First-principles data

r2SCAN meta-GGA predicts that the (001) surface of WAl4 [Cm] (ending in Al over W and, on the other side, ending in 2 Al over 2 Al) has a mean surface energy of 1.85 J/m² and a mean tensile surface stress averaged over directions of 0.9 N/m.
r2SCAN meta-GGA predicts that the (100) surface of LaCr2Si2C [P4/mmm] (ending in CrSi2 over LaCrC and, on the other side, ending in LaCrC over CrSi2) has a mean surface energy of 1.62 J/m² and a mean tensile surface stress averaged over directions of 2.1 N/m.
r2SCAN meta-GGA predicts that the NpAl2(110) surface [Fd-3m, #227] (top layer NpAl, then Al and, on the other side, top layer Al, then NpAl) has a mean surface energy of 1.49 J/m² and a mean tensile surface stress averaged over directions of 0.9 N/m.
r2SCAN meta-GGA predicts that the Zr4CoP(100) surface [P4/mcc, #124] (top layer P, then Zr and, on the other side, top layer Zr, then Zr and Co) has a mean surface energy of 1.82 J/m² and a mean tensile surface stress averaged over directions of 0.8 N/m.
r2SCAN meta-GGA gives the (102) surface of Cu4NiSi2S7 [P1] (ending in 1.5 Cu (out of Cu4NiSi2) over 7 S and, on the other side, ending in Cu2.5NiSi2 (out of Cu4NiSi2) over 7 S) a mean surface energy of 0.60 J/m² and a mean tensile surface stress averaged over directions of 0.7 N/m.
r2SCAN+rVV10 predicts that the (101) surface of AgCu2SbTe4 [I-42m] (ending in half a plane of Te over Ag and, on the other side, ending in half a plane of Te over Cu, Te and Sb) has a mean surface energy of 0.45 J/m² and a mean tensile surface stress averaged over directions of 0.6 N/m.
r2SCAN meta-GGA gives the Zr3SiC(001) surface [Cmcm, #63] (top layer ZrSi, then Zr and, on the other side, top layer Zr, then C) a mean surface energy of 2.18 J/m² and a mean tensile surface stress averaged over directions of 2.1 N/m.
r2SCAN meta-GGA gives the Sr6Mg23(110) surface [Fm-3m, #225] (top layer a half-occupied layer of Mg, then 2 Sr and, on the other side, top layer a half-occupied layer of Mg, then Sr2Mg11) a mean surface energy of 0.69 J/m² and a mean tensile surface stress averaged over directions of 0.4 N/m.
r2SCAN meta-GGA predicts that the Y6Ni20P13(21-30) surface [P-6, #174] (top layer Y, then Ni, Y and P and, on the other side, top layer YNiP, then NiP and P) has a mean surface energy of 1.82 J/m² and a mean tensile surface stress averaged over directions of 0.5 N/m.
r2SCAN+rVV10 gives the Ge8Te7Se(11-20) surface [R3m, #160] (top layer Ge, then Ge2Te4 and, on the other side, top layer Ge4Te3Se, then Ge) a mean surface energy of 0.49 J/m² and a mean tensile surface stress averaged over directions of 0.5 N/m.
r2SCAN meta-GGA predicts that the YNi2Ge2(001) surface [I4/mmm, #139] (top layer Ge, then 2 Ni and, on the other side, top layer Y, then Ge) has a mean surface energy of 1.51 J/m² and a mean tensile surface stress averaged over directions of 0.3 N/m.
r2SCAN meta-GGA predicts that the LaPt2ZnSi(001) surface [P4/nmm, #129] (top layer Pt, then La and, on the other side, top layer 2 Zn, then Pt) has a mean surface energy of 1.29 J/m² and a mean tensile surface stress averaged over directions of 0.9 N/m.
r2SCAN+rVV10 predicts that the (100) surface of Ca3AsBr3 [Pm-3m] (ending in Ca2AsBr over CaBr2 and, on the other side, ending in CaBr2 over Ca2AsBr) has a mean surface energy of 0.44 J/m² and a mean tensile surface stress averaged over directions of 0.7 N/m.
r2SCAN meta-GGA gives the Sr3Pd2Sn4(001) surface [C2/m, #12] (top layer Sn, then Sr and, on the other side, top layer Pd, then Sn) a mean surface energy of 0.63 J/m² and a mean tensile surface stress averaged over directions of 0.5 N/m.
r2SCAN+rVV10 gives the Mg3CdTe4(210) surface [P-43m, #215] (top layer a half-occupied layer of Mg, then a half-occupied layer of Te, Mg (out of MgCd) and 2 Te and, on the other side, top layer Cd (out of MgCd), then a half-occupied layer of Te, a half-occupied layer of Mg and 2 Te) a mean surface energy of 0.52 J/m², a filled surface states above valence top of 0.29 eV and a mean tensile surface stress averaged over directions of 0.0 N/m.
r2SCAN meta-GGA gives the MgZr4C3(10-11) surface [R-3m, #166] (top layer Zr, then C, Mg, Zr, Zr, C and C and, on the other side, top layer Zr, then C, Zr, Zr, C and C) a mean surface energy of 2.37 J/m² and a mean tensile surface stress averaged over directions of 2.0 N/m.
r2SCAN meta-GGA predicts that the Ti6Ir7Al16(110) surface [Fm-3m, #225] (top layer Ti2Al2, then 2 Al and, on the other side, top layer Ti2Ir3Al8, then Ti2Al2) has a mean surface energy of 1.95 J/m² and a mean tensile surface stress averaged over directions of 2.1 N/m.
r2SCAN meta-GGA gives the Cu2Cr3TaS8(01-12) surface [R-3m, #166] (top layer a half-occupied layer of Cu, then Cr2S4 and, on the other side, top layer a half-occupied layer of Cu, then CrTaS4) a mean surface energy of 0.74 J/m² and a mean tensile surface stress averaged over directions of 0.2 N/m.
r2SCAN meta-GGA gives the Ba3Al4O9(010) surface [P-1, #2] (top layer O, then 2 Al and, on the other side, top layer Ba, then O) a mean surface energy of 1.01 J/m², a filled surface states above valence top of 0.36 eV and a mean tensile surface stress averaged over directions of -0.1 N/m.
r2SCAN meta-GGA predicts that the Zr3CN2(10-11) surface [P-3m1, #164] (top layer a half-occupied layer of N, then Zr and C and, on the other side, top layer a half-occupied layer of N, then Zr and N) has a mean surface energy of 2.12 J/m² and a mean tensile surface stress averaged over directions of 1.0 N/m.
r2SCAN meta-GGA predicts that the ErCu4Au(110) surface [F-43m, #216] (top layer 2 Cu, then ErCu2Au and, on the other side, top layer ErCu2Au, then 2 Cu) has a mean surface energy of 1.68 J/m² and a mean tensile surface stress averaged over directions of 1.3 N/m.
r2SCAN meta-GGA predicts that the (11-20) surface of skutterudite Co2Ge3S3 [R-3] (ending in S over Ge and, on the other side, ending in Ge2S2 over Co4Ge2S2) has a mean surface energy of 1.30 J/m² and a mean tensile surface stress averaged over directions of 0.0 N/m.
r2SCAN meta-GGA predicts that the Ho2Zn17(10-11) surface [R-3m, #166] (top layer 2 Zn, then Ho and, on the other side, top layer Zn, then 2 Zn) has a mean surface energy of 1.28 J/m² and a mean tensile surface stress averaged over directions of 0.9 N/m.
r2SCAN meta-GGA predicts that the (001) surface of Zr2FePdBi2 [I-42d] (ending in FePd over Zr2Bi2 and, on the other side, ending in Zr2Bi2 over FePd) has a mean surface energy of 1.56 J/m² and a mean tensile surface stress averaged over directions of 1.0 N/m.
r2SCAN meta-GGA gives the Ba3IrO7(001) surface [P4/mbm, #127] (top layer a half-occupied layer of O, then BaIrO2 and, on the other side, top layer a half-occupied layer of O, then Ba2O) a mean surface energy of 0.81 J/m² and a mean tensile surface stress averaged over directions of 0.4 N/m.
r2SCAN meta-GGA predicts that the (11-23) surface plane of YAB (yttrium aluminium borate) [R32, #155] (top layer O, then 2 O and, on the other side, top layer 3 O, then B) has a mean surface energy of 1.29 J/m², a filled surface states above valence top of 1.22 eV, an empty surface states below conduction bottom of 0.76 eV and a mean tensile surface stress averaged over directions of 1.7 N/m.
r2SCAN meta-GGA predicts that the (311) surface of Ca2NF [Fd-3m] (ending in 2 Ca (out of 3 Ca) over NF3, 3 Ca and Ca and, on the other side, ending in Ca (out of 3 Ca) over Ca) has a mean surface energy of 1.16 J/m² and a mean tensile surface stress averaged over directions of 0.0 N/m.
r2SCAN meta-GGA predicts that the Sr3YMg4(101) surface [P4/mmm, #123] (top layer Sr, then Sr and, on the other side, top layer Mg, then Mg) has a mean surface energy of 0.71 J/m² and a mean tensile surface stress averaged over directions of 0.4 N/m.
r2SCAN meta-GGA gives the (100) surface of Cu7Al [Fm-3m] (ending in 4 Cu over Cu3Al and, on the other side, ending in Cu3Al over 4 Cu) a mean surface energy of 1.73 J/m² and a mean tensile surface stress averaged over directions of 1.6 N/m.
r2SCAN meta-GGA gives the (10-10) surface of La6MnSn2S14 [P3] (ending in S over S, La, SnS, S, La and S) a mean surface energy of 0.60 J/m², a filled surface states above valence top of 0.21 eV and a mean tensile surface stress averaged over directions of 1.3 N/m.
r2SCAN meta-GGA gives the AgAlSeS(110) surface [I212121, #24] (top layer S, then AgAl and, on the other side, top layer Se, then AgAl) a mean surface energy of 0.49 J/m² and a mean tensile surface stress averaged over directions of 0.5 N/m.
r2SCAN meta-GGA gives the Hf4CuP(100) surface [P4/mcc, #124] (top layer Cu, then Hf and, on the other side, top layer Hf, then Hf and P) a mean surface energy of 2.22 J/m² and a mean tensile surface stress averaged over directions of 2.0 N/m.